Computed values

tetragonal O9S2Sb2 [P41212] was studied in r2SCAN, where its average self-force constant of Sb equals 248 N/m, its average self-force constant of S equals 1186 N/m and its average self-force constant of O equals 331 N/m.
2H-MoS2 [P63/mmc] was studied in r²SCAN+rVV10, where its average self-force constant of Mo equals 422 N/m and its average self-force constant of S equals 210 N/m.
hexagonal LaTa7O19 (lanthanum heptatantalate) [P-6c2] was studied in r2SCAN, where its average self-force constant of La equals 185 N/m, its average self-force constant of Ta equals 485 N/m and its average self-force constant of O equals 244 N/m.
tetragonal N5Nb4 [I4/m] was studied in r2SCAN, where its average self-force constant of Nb equals 252 N/m and its average self-force constant of N equals 232 N/m.
orthorhombic Na3OS3V [Cmc21] was studied in r2SCAN, where its average self-force constant of Na equals 37 N/m, its average self-force constant of V equals 523 N/m, its average self-force constant of O equals 257 N/m and its average self-force constant of S equals 120 N/m.
Within r²SCAN+rVV10, tetragonal BiGa2Se4 [P4/nnc] is found to have an average self-force constant of Bi of 86 N/m, an average self-force constant of Ga of 158 N/m and an average self-force constant of Se of 119 N/m.
Cu3In3O8 [P21/c] was studied in r2SCAN, where its average self-force constant of Cu equals 280 N/m, its average self-force constant of In equals 234 N/m and its average self-force constant of O equals 199 N/m.
Within r2SCAN, rhombohedral CdMgO2 [R-3m] is found to have an average self-force constant of Mg of 141 N/m, an average self-force constant of Cd of 156 N/m and an average self-force constant of O of 144 N/m.
Within r2SCAN, cubic CN3Ti4 [Pm-3m] is found to have an average self-force constant of Ti of 219 N/m, an average self-force constant of C of 272 N/m and an average self-force constant of N of 234 N/m.
trigonal FeLaO6Te [P-31c] was studied in r²SCAN+U, where its average self-force constant of La equals 144 N/m, its average self-force constant of Fe equals 266 N/m, its average self-force constant of Te equals 740 N/m and its average self-force constant of O equals 213 N/m.
Within r2SCAN, monoclinic MgGeN2 (magnesium germanium nitride) [Cm] is found to have an average self-force constant of Mg of 199 N/m, an average self-force constant of Ge of 417 N/m and an average self-force constant of N of 297 N/m.
monoclinic BaBi2Ga2O7 [C2] was studied in r2SCAN, where its average self-force constant of Ba equals 81 N/m, its average self-force constant of Bi equals 301 N/m, its average self-force constant of Ga equals 373 N/m and its average self-force constant of O equals 201 N/m.
Within r²SCAN+U, Co4Nb2O9 [P-3c1] is found to have an average self-force constant of Co of 161 N/m, an average self-force constant of Nb of 474 N/m and an average self-force constant of O of 197 N/m.
thiospinel CoRh2S4 [Fd-3m] was studied in r2SCAN, where its average self-force constant of Co equals 135 N/m, its average self-force constant of Rh equals 264 N/m and its average self-force constant of S equals 178 N/m.
Li2NiW2O8 [P-1] was studied in r²SCAN+U, where its average self-force constant of Li equals 57 N/m, its average self-force constant of Ni equals 176 N/m, its average self-force constant of W equals 805 N/m and its average self-force constant of O equals 268 N/m.
Within r2SCAN, rhombohedral B6Ba2O12Sr [R-3c] is found to have an average self-force constant of Ba of 91 N/m, an average self-force constant of Sr of 134 N/m, an average self-force constant of B of 655 N/m and an average self-force constant of O of 389 N/m.
Within r2SCAN, orthorhombic GaOSc3 [Cmcm] is found to have an average self-force constant of Sc of 135 N/m, an average self-force constant of Ga of 100 N/m and an average self-force constant of O of 125 N/m.
Within r²SCAN+rVV10, hexagonal AsCs2Rb [P63/mmc] is found to have an average self-force constant of Cs of 22 N/m, an average self-force constant of Rb of 24 N/m and an average self-force constant of As of 32 N/m.
Sn3O4 [P42/mbc] was studied in r2SCAN, where its average self-force constant of Sn equals 246 N/m and its average self-force constant of O equals 176 N/m.
cubic GeIn7O8Rh [F-43m] was studied in r2SCAN, where its average self-force constant of In equals 174 N/m, its average self-force constant of Rh equals 339 N/m, its average self-force constant of Ge equals 509 N/m and its average self-force constant of O equals 175 N/m.
MgAgAs-type GePtTi was studied in r2SCAN, where its average self-force constant of Ti equals 194 N/m, its average self-force constant of Pt equals 217 N/m and its average self-force constant of Ge equals 158 N/m.
hexagonal KLiSO4 (lithium potassium sulfate) [P63] was studied in r2SCAN, where its average self-force constant of K equals 35 N/m, its average self-force constant of Li equals 80 N/m, its average self-force constant of S equals 1266 N/m and its average self-force constant of O equals 363 N/m.
Within r2SCAN, orthorhombic B2GdRu2 [Fddd] is found to have an average self-force constant of Gd of 93 N/m, an average self-force constant of Ru of 292 N/m and an average self-force constant of B of 190 N/m.
tetragonal In8IrLa2 [P4/mmm] was studied in r2SCAN, where its average self-force constant of La equals 120 N/m, its average self-force constant of Ir equals 138 N/m and its average self-force constant of In equals 74 N/m.